Computed values

formula  case  method  remark  result
amorphous In-Ga-Zn oxide (In:Ga:Zn = 1:3:6)  H on metal at an O vacancy holding two H (charge +2)  HSE06 on r2SCAN geometries  such values missed their lab check, which had only other elements; a learned potential made the glass; some sites aren't minima in HSE06; some sites include a lasting rearrangement of the glass  arithmetic mean of the ²H C_Q magnitudes at 4 sites 0.064 MHz; ²H nuclear quadrupole coupling constant C_Q (absolute value, minimum over 4 sites) 0.039 MHz; ²H C_Q magnitude (max. of 4 sites) 0.080 MHz; ²H C_Q magnitude std. dev. (1σ, 4 sites) 0.018 MHz
amorphous In-Ga-Zn-O (In:Ga:Zn = 2:1:1)  H on metal at an O vacancy holding one H (charge +1)  HSE06 on r2SCAN geometries  such values missed their lab check, which had only other elements; a learned potential made the glass; some sites include a lasting rearrangement of the glass  size of the quadrupole coupling C_Q of ²H (mean over the 4 sites where it's bonded to 2 In and 1 Zn) 0.032 MHz; size of the quadrupole coupling C_Q of ²H (mean over the 3 sites where it's bonded to 1 In and 1 Ga) 0.064 MHz
amorphous In-Ga-Zn oxide (In:Ga:Zn = 4:1:1)  hydroxyl's H at interstitial H (charge -1; with two electrons trapped on metals)  HSE06 on r2SCAN geometries  such values missed their lab check, which had only other elements; a learned potential made the glass; some sites may ionize in a larger cell; some sites aren't minima in HSE06; some sites include a lasting rearrangement of the glass; most sites are probably less stable than at charge +1  arithmetic mean of the ²H C_Q magnitudes at 16 sites 0.240 MHz; ²H nuclear quadrupole coupling constant C_Q (absolute value, minimum over 16 sites) 0.151 MHz; ²H C_Q magnitude (max. of 16 sites) 0.296 MHz; ²H C_Q magnitude std. dev. (1σ, 16 sites) 0.045 MHz; size of the quadrupole coupling C_Q of ²H (mean over the 3 sites where its O is bonded to 2 In) 0.226 MHz; average absolute value of C_Q(²H) across the 3 O–H sites whose O has 2 In and 1 Zn bonded neighbors 0.202 MHz
amorphous indium-zinc oxide (1:3 In:Zn)  H on metal at an O vacancy holding two H (charge 0)  HSE06 on r2SCAN geometries  such values missed their lab check, which had only other elements; a learned potential made the glass; some sites include a lasting rearrangement of the glass  arithmetic mean of the ²H C_Q magnitudes at 8 sites 0.068 MHz; ²H nuclear quadrupole coupling constant C_Q (absolute value, minimum over 8 sites) 0.051 MHz; ²H C_Q magnitude (max. of 8 sites) 0.079 MHz; ²H C_Q magnitude std. dev. (1σ, 8 sites) 0.011 MHz; size of the quadrupole coupling C_Q of ²H (mean over the 3 sites where it's bonded to 1 In and 1 Zn) 0.071 MHz; size of the quadrupole coupling C_Q of ²H (mean over the 3 sites where it's bonded to 2 Zn) 0.069 MHz
amorphous In-Ga-Zn-O (In:Ga:Zn = 3:2:1)  H on metal at interstitial H (charge -1)  r²SCAN  such values missed their lab check, which had only other elements; a learned potential made the glass; some sites aren't minima in HSE06; some sites include a lasting rearrangement of the glass; most sites probably have a lower form  arithmetic mean of the ²H C_Q magnitudes at 7 sites 0.058 MHz; ²H nuclear quadrupole coupling constant C_Q (absolute value, minimum over 7 sites) 0.037 MHz; ²H C_Q magnitude (max. of 7 sites) 0.081 MHz; ²H C_Q magnitude std. dev. (1σ, 7 sites) 0.015 MHz
amorphous indium-zinc oxide (1:2 In:Zn)  H on metal at interstitial H (charge -1)  r²SCAN  such values missed their lab check, which had only other elements; a learned potential made the glass; some sites may ionize in a larger cell; some sites aren't minima in HSE06; some sites include a lasting rearrangement of the glass; most sites probably have a lower form  arithmetic mean of the ²H C_Q magnitudes at 8 sites 0.056 MHz; ²H nuclear quadrupole coupling constant C_Q (absolute value, minimum over 8 sites) 0.031 MHz; ²H C_Q magnitude (max. of 8 sites) 0.079 MHz; ²H C_Q magnitude std. dev. (1σ, 8 sites) 0.015 MHz
amorphous In-Ga-Zn-O (In:Ga:Zn = 1:3:2)  H on metal at an O vacancy holding one H (charge -1; with two electrons trapped on metals)  HSE06 on r2SCAN geometries  such values missed their lab check, which had only other elements; a learned potential made the glass; some sites may ionize in a larger cell; some sites aren't minima in HSE06; some sites include a lasting rearrangement of the glass; most sites are probably less stable than at charge +1  arithmetic mean of the ²H C_Q magnitudes at 17 sites 0.065 MHz; ²H nuclear quadrupole coupling constant C_Q (absolute value, minimum over 17 sites) 0.038 MHz; ²H C_Q magnitude (max. of 17 sites) 0.091 MHz; ²H C_Q magnitude std. dev. (1σ, 17 sites) 0.016 MHz; size of the quadrupole coupling C_Q of ²H (mean over the 5 sites where it's bonded to 1 Ga) 0.076 MHz; size of the quadrupole coupling C_Q of ²H (mean over the 3 sites where it's bonded to 1 Ga and 1 Zn) 0.059 MHz
am-InGaZnO$_4$  H on metal at an O vacancy holding one H (charge -1; with two electrons trapped on metals)  LAK on r2SCAN geometries  such values missed their lab check, which had only other elements; a learned potential made the glass; some sites may ionize in a larger cell; some sites aren't minima in HSE06; some sites include a lasting rearrangement of the glass; most sites are probably less stable than at charge +1  size of the quadrupole coupling C_Q of ²H (mean over the 7 sites where it's bonded to 2 In) 0.065 MHz; size of the quadrupole coupling C_Q of ²H (mean over the 6 sites where it's bonded to 1 In and 1 Ga) 0.076 MHz; size of the quadrupole coupling C_Q of ²H (mean over the 9 sites where it's bonded to 1 In and 1 Zn) 0.060 MHz; size of the quadrupole coupling C_Q of ²H (mean over the 4 sites where it's bonded to 2 Zn) 0.062 MHz
amorphous In-Ga-Zn-O (In:Ga:Zn = 10:1:1)  H on metal at an O vacancy holding two H (charge 0)  LAK on r2SCAN geometries  such values missed their lab check, which had only other elements; a learned potential made the glass  arithmetic mean of the ²H C_Q magnitudes at 8 sites 0.053 MHz; ²H nuclear quadrupole coupling constant C_Q (absolute value, minimum over 8 sites) 0.029 MHz; ²H C_Q magnitude (max. of 8 sites) 0.077 MHz; ²H C_Q magnitude std. dev. (1σ, 8 sites) 0.017 MHz
amorphous In-Ga-Zn-O (In:Ga:Zn = 1:1:2)  H on metal at an O vacancy holding two H (charge +2)  r²SCAN  such values missed their lab check, which had only other elements; a learned potential made the glass; some sites include a lasting rearrangement of the glass  arithmetic mean of the ²H C_Q magnitudes at 5 sites 0.048 MHz; ²H nuclear quadrupole coupling constant C_Q (absolute value, minimum over 5 sites) 0.032 MHz; ²H C_Q magnitude (max. of 5 sites) 0.066 MHz; ²H C_Q magnitude std. dev. (1σ, 5 sites) 0.013 MHz
amorphous In-Ga-Zn-O (In:Ga:Zn = 1:2:1)  H on metal at an O vacancy holding two H (charge 0)  LAK on r2SCAN geometries  such values missed their lab check, which had only other elements; a learned potential made the glass; some sites include a lasting rearrangement of the glass  arithmetic mean of the ²H C_Q magnitudes at 8 sites 0.060 MHz; ²H nuclear quadrupole coupling constant C_Q (absolute value, minimum over 8 sites) 0.042 MHz; ²H C_Q magnitude (max. of 8 sites) 0.082 MHz; ²H C_Q magnitude std. dev. (1σ, 8 sites) 0.014 MHz
amorphous indium-gallium oxide (1:1 In:Ga)  hydroxyl's H at interstitial H (charge +1)  r²SCAN  such values missed their lab check, which had only other elements; a learned potential made the glass; some sites include a lasting rearrangement of the glass  arithmetic mean of the ²H C_Q magnitudes at 16 sites 0.226 MHz; ²H nuclear quadrupole coupling constant C_Q (absolute value, minimum over 16 sites) 0.123 MHz; ²H C_Q magnitude (max. of 16 sites) 0.290 MHz; ²H C_Q magnitude std. dev. (1σ, 16 sites) 0.046 MHz; size of the quadrupole coupling C_Q of ²H (mean over the 3 sites where its O is bonded to 2 In) 0.241 MHz; average absolute value of C_Q(²H) across the 5 O–H sites whose O has 2 In and 1 Ga bonded neighbors 0.239 MHz
amorphous Ga-Zn oxide (Ga:Zn = 1:2)  hydroxyl's H at interstitial H (charge +1)  HSE06 on r2SCAN geometries  such values missed their lab check, which had only other elements; a learned potential made the glass; most sites include a lasting rearrangement of the glass  arithmetic mean of the ²H C_Q magnitudes at 8 sites 0.256 MHz; ²H nuclear quadrupole coupling constant C_Q (absolute value, minimum over 8 sites) 0.187 MHz; ²H C_Q magnitude (max. of 8 sites) 0.290 MHz; ²H C_Q magnitude std. dev. (1σ, 8 sites) 0.037 MHz
amorphous In-Ga-Zn-O (In:Ga:Zn = 2:3:1)  hydroxyl's H at interstitial H (charge -1; with two electrons trapped on metals)  r²SCAN  such values missed their lab check, which had only other elements; a learned potential made the glass; some sites may ionize in a larger cell; some sites include a lasting rearrangement of the glass; most sites are probably less stable than at charge +1  arithmetic mean of the ²H C_Q magnitudes at 8 sites 0.214 MHz; ²H nuclear quadrupole coupling constant C_Q (absolute value, minimum over 8 sites) 0.180 MHz; ²H C_Q magnitude (max. of 8 sites) 0.279 MHz; ²H C_Q magnitude std. dev. (1σ, 8 sites) 0.030 MHz
amorphous In-Ga-Zn oxide (In:Ga:Zn = 1:4:1)  H on metal at an O vacancy holding one H (charge +1)  HSE06 on r2SCAN geometries  such values missed their lab check, which had only other elements; a learned potential made the glass; some sites include a lasting rearrangement of the glass  arithmetic mean of the ²H C_Q magnitudes at 6 sites 0.074 MHz; ²H nuclear quadrupole coupling constant C_Q (absolute value, minimum over 6 sites) 0.053 MHz; ²H C_Q magnitude (max. of 6 sites) 0.085 MHz; ²H C_Q magnitude std. dev. (1σ, 6 sites) 0.011 MHz
amorphous indium-gallium oxide (3:1 In:Ga)  H on metal at interstitial H (charge -1)  r²SCAN  such values missed their lab check, which had only other elements; a learned potential made the glass; some sites aren't minima in HSE06; some sites include a lasting rearrangement of the glass; most sites probably have a lower form  arithmetic mean of the ²H C_Q magnitudes at 16 sites 0.064 MHz; ²H nuclear quadrupole coupling constant C_Q (absolute value, minimum over 16 sites) 0.032 MHz; ²H C_Q magnitude (max. of 16 sites) 0.110 MHz; ²H C_Q magnitude std. dev. (1σ, 16 sites) 0.020 MHz
amorphous In-Ga-Zn-O (In:Ga:Zn = 3:1:1)  H on metal at an O vacancy holding two H (charge +2)  LAK on r2SCAN geometries  such values missed their lab check, which had only other elements; a learned potential made the glass  arithmetic mean of the ²H C_Q magnitudes at 4 sites 0.056 MHz; ²H nuclear quadrupole coupling constant C_Q (absolute value, minimum over 4 sites) 0.040 MHz; ²H C_Q magnitude (max. of 4 sites) 0.062 MHz; ²H C_Q magnitude std. dev. (1σ, 4 sites) 0.011 MHz
am-Ga$_2$O$_3$  hydroxyl's H at interstitial H (charge -1; with two electrons trapped on metals)  HSE06 on r2SCAN geometries  such values missed their lab check, which had only other elements; a learned potential made the glass; most sites include a lasting rearrangement of the glass; most sites are probably less stable than at charge +1  arithmetic mean of the ²H C_Q magnitudes at 16 sites 0.234 MHz; ²H nuclear quadrupole coupling constant C_Q (absolute value, minimum over 16 sites) 0.115 MHz; ²H C_Q magnitude (max. of 16 sites) 0.308 MHz; ²H C_Q magnitude std. dev. (1σ, 16 sites) 0.053 MHz
amorphous In-Ga-Zn-O (In:Ga:Zn = 5:1:6)  H on metal at an O vacancy holding two H (charge +2)  r²SCAN  such values missed their lab check, which had only other elements; a learned potential made the glass; some sites include a lasting rearrangement of the glass  arithmetic mean of the ²H C_Q magnitudes at 4 sites 0.066 MHz; ²H nuclear quadrupole coupling constant C_Q (absolute value, minimum over 4 sites) 0.052 MHz; ²H C_Q magnitude (max. of 4 sites) 0.085 MHz; ²H C_Q magnitude std. dev. (1σ, 4 sites) 0.015 MHz
amorphous gallium-zinc oxide (1:5 Ga:Zn)  hydroxyl's H at interstitial H (charge -1; with two electrons trapped on metals)  LAK on r2SCAN geometries  such values missed their lab check, which had only other elements; a learned potential made the glass; some sites may ionize in a larger cell; most sites include a lasting rearrangement of the glass; most sites are probably less stable than at charge +1  arithmetic mean of the ²H C_Q magnitudes at 8 sites 0.236 MHz; ²H nuclear quadrupole coupling constant C_Q (absolute value, minimum over 8 sites) 0.153 MHz; ²H C_Q magnitude (max. of 8 sites) 0.288 MHz; ²H C_Q magnitude std. dev. (1σ, 8 sites) 0.042 MHz
amorphous In-Ga-Zn-O (In:Ga:Zn = 4:2:3)  hydroxyl's H at interstitial H (charge +1)  r²SCAN  such values missed their lab check, which had only other elements; a learned potential made the glass; some sites aren't minima in HSE06; some sites include a lasting rearrangement of the glass  average absolute value of C_Q(²H) across the 6 O–H sites whose O has 1 In and 2 Zn bonded neighbors 0.249 MHz
amorphous gallium-zinc oxide (1:1 Ga:Zn)  hydroxyl's H at interstitial H (charge +1)  HSE06 on r2SCAN geometries  such values missed their lab check, which had only other elements; a learned potential made the glass; some sites include a lasting rearrangement of the glass  arithmetic mean of the ²H C_Q magnitudes at 7 sites 0.214 MHz; ²H nuclear quadrupole coupling constant C_Q (absolute value, minimum over 7 sites) 0.121 MHz; ²H C_Q magnitude (max. of 7 sites) 0.289 MHz; ²H C_Q magnitude std. dev. (1σ, 7 sites) 0.067 MHz
amorphous gallium-zinc oxide (2:1 Ga:Zn)  H on metal at an O vacancy holding one H (charge +1)  LAK on r2SCAN geometries  such values missed their lab check, which had only other elements; a learned potential made the glass; some sites include a lasting rearrangement of the glass  arithmetic mean of the ²H C_Q magnitudes at 6 sites 0.076 MHz; ²H nuclear quadrupole coupling constant C_Q (absolute value, minimum over 6 sites) 0.055 MHz; ²H C_Q magnitude (max. of 6 sites) 0.099 MHz; ²H C_Q magnitude std. dev. (1σ, 6 sites) 0.015 MHz
amorphous In-Ga-Zn-O (In:Ga:Zn = 5:1:3)  hydroxyl's H at interstitial H (charge +1)  r²SCAN  such values missed their lab check, which had only other elements; a learned potential made the glass; some sites aren't minima in HSE06; some sites include a lasting rearrangement of the glass  arithmetic mean of the ²H C_Q magnitudes at 16 sites 0.228 MHz; ²H nuclear quadrupole coupling constant C_Q (absolute value, minimum over 16 sites) 0.180 MHz; ²H C_Q magnitude (max. of 16 sites) 0.301 MHz; ²H C_Q magnitude std. dev. (1σ, 16 sites) 0.047 MHz; average absolute value of C_Q(²H) across the 6 O–H sites whose O has 2 In and 1 Zn bonded neighbors 0.246 MHz; size of the quadrupole coupling C_Q of ²H (mean over the 5 sites where its O is bonded to 3 In) 0.220 MHz
amorphous indium-gallium oxide (1:2 In:Ga)  hydroxyl's H at interstitial H (charge -1; with two electrons trapped on metals)  r²SCAN  such values missed their lab check, which had only other elements; a learned potential made the glass; some sites may ionize in a larger cell; most sites include a lasting rearrangement of the glass; most sites are probably less stable than at charge +1  arithmetic mean of the ²H C_Q magnitudes at 8 sites 0.259 MHz; ²H nuclear quadrupole coupling constant C_Q (absolute value, minimum over 8 sites) 0.219 MHz; ²H C_Q magnitude (max. of 8 sites) 0.293 MHz; ²H C_Q magnitude std. dev. (1σ, 8 sites) 0.024 MHz
amorphous In-Zn oxide (In:Zn = 2:1)  H on metal at interstitial H (charge -1)  HSE06 on r2SCAN geometries  such values missed their lab check, which had only other elements; a learned potential made the glass; some sites aren't minima in HSE06; most sites probably have a lower form  arithmetic mean of the ²H C_Q magnitudes at 8 sites 0.055 MHz; ²H nuclear quadrupole coupling constant C_Q (absolute value, minimum over 8 sites) 0.035 MHz; ²H C_Q magnitude (max. of 8 sites) 0.085 MHz; ²H C_Q magnitude std. dev. (1σ, 8 sites) 0.018 MHz; size of the quadrupole coupling C_Q of ²H (mean over the 4 sites where it's bonded to 2 In) 0.050 MHz; size of the quadrupole coupling C_Q of ²H (mean over the 3 sites where it's bonded to 1 In and 1 Zn) 0.063 MHz
amorphous indium-gallium oxide (2:1 In:Ga)  hydroxyl's H at interstitial H (charge -1; with two electrons trapped on metals)  HSE06 on r2SCAN geometries  such values missed their lab check, which had only other elements; a learned potential made the glass; some sites may ionize in a larger cell; some sites aren't minima in HSE06; some sites include a lasting rearrangement of the glass; most sites are probably less stable than at charge +1  arithmetic mean of the ²H C_Q magnitudes at 8 sites 0.217 MHz; ²H nuclear quadrupole coupling constant C_Q (absolute value, minimum over 8 sites) 0.157 MHz; ²H C_Q magnitude (max. of 8 sites) 0.299 MHz; ²H C_Q magnitude std. dev. (1σ, 8 sites) 0.056 MHz
amorphous In-Zn oxide (In:Zn = 5:1)  H on metal at an O vacancy holding two H (charge 0)  LAK on r2SCAN geometries  such values missed their lab check, which had only other elements; a learned potential made the glass  arithmetic mean of the ²H C_Q magnitudes at 4 sites 0.042 MHz; ²H nuclear quadrupole coupling constant C_Q (absolute value, minimum over 4 sites) 0.027 MHz; ²H C_Q magnitude (max. of 4 sites) 0.053 MHz; ²H C_Q magnitude std. dev. (1σ, 4 sites) 0.011 MHz
amorphous In-Ga-Zn-O (In:Ga:Zn = 3:1:2)  H on metal at an O vacancy holding one H (charge +1)  LAK on r2SCAN geometries  such values missed their lab check, which had only other elements; a learned potential made the glass; some sites aren't minima in HSE06; some sites include a lasting rearrangement of the glass  arithmetic mean of the ²H C_Q magnitudes at 19 sites 0.053 MHz; ²H nuclear quadrupole coupling constant C_Q (absolute value, minimum over 19 sites) 0.033 MHz; ²H C_Q magnitude (max. of 19 sites) 0.076 MHz; ²H C_Q magnitude std. dev. (1σ, 19 sites) 0.012 MHz; size of the quadrupole coupling C_Q of ²H (mean over the 4 sites where it's bonded to 2 In) 0.057 MHz; size of the quadrupole coupling C_Q of ²H (mean over the 3 sites where it's bonded to 3 In) 0.044 MHz
amorphous indium-zinc oxide (1:5 In:Zn)  hydroxyl's H at interstitial H (charge +1)  LAK on r2SCAN geometries  such values missed their lab check, which had only other elements; a learned potential made the glass; most sites include a lasting rearrangement of the glass  arithmetic mean of the ²H C_Q magnitudes at 8 sites 0.258 MHz; ²H nuclear quadrupole coupling constant C_Q (absolute value, minimum over 8 sites) 0.138 MHz; ²H C_Q magnitude (max. of 8 sites) 0.302 MHz; ²H C_Q magnitude std. dev. (1σ, 8 sites) 0.056 MHz
amorphous gallium-zinc oxide (5:1 Ga:Zn)  H on metal at interstitial H (charge -1)  r²SCAN  such values missed their lab check, which had only other elements; a learned potential made the glass; some sites include a lasting rearrangement of the glass; most sites probably have a lower form  arithmetic mean of the ²H C_Q magnitudes at 8 sites 0.073 MHz; ²H nuclear quadrupole coupling constant C_Q (absolute value, minimum over 8 sites) 0.038 MHz; ²H C_Q magnitude (max. of 8 sites) 0.115 MHz; ²H C_Q magnitude std. dev. (1σ, 8 sites) 0.023 MHz